Calculated properties

O-vacancy defect close to the Al2O3-on-GaAs(001) interface (GaAs termination: Ga), 5.9 Å into the amorphous Al2O3 from interface 2, the lower cation-terminated (001) face of GaAs against Al2O3, at a site bonded to 3 Al
functional: HSE06
remark: one site in one model; a metastable level; this method missed its lab check
(+1/0) charge transition level above the VBM of GaAs: 0.88 eV
trap level (+1/0) below E_C of GaAs: 0.37 eV
E(+1/0) − E_V, with E_V of amorphous Al2O3: 3.60 eV
separation between the amorphous Al2O3 conduction-band edge and the +1/0 trap level, E_C − E_t: 1.83 eV

Ga at the As site near the GaAs(110) interface with HfO2 on top, 5.2 Å into the GaAs from interface 1, the upper (110) face of GaAs against HfO2, at a site bonded to 4 Ga
functional: TASK
remark: one site in one model; one charge is only metastable; the same calculation in HSE06 missed its lab check
(+1/0) charge transition level above the VBM of GaAs: -0.10 eV